Calculated properties

Compound; Space group; Theory; ΔHf [eV per atom]
orthorhombic SrMg4Pt; Pmma; r2SCAN; -0.4